First-principles data

Formula, System, Method, Remark, TS energy relative to separated reactants [eV], Activation energy E_a referenced to the adsorbed state [eV]
"SiOCH model surface of methylated a-SiO2 (2.8 Si-CH3/nm², 1.4 OH/nm²)", "reaction [C2H3O2]* + Ru(EtCp)(dmpd) → dmpd* + [C2H3O2]Ru(EtCp) (Ru(EtCp)(dmpd) = (2,4-dimethylpentadienyl)(ethylcyclopentadienyl)ruthenium) at a full inhibitor layer of acetic acid (bound by AcOH + OH* → C2H3O2* + H2O; 0.7 per nm²), 1.45 nm² of surface per supercell", ωB97M-V//r2SCAN+rVV10, "not checked against measurements; a higher saddle may lie on the way; from a constrained structure, not a true saddle; one patch of a glass that a learned potential made; the slab may have a lower form", 3.31, 4.08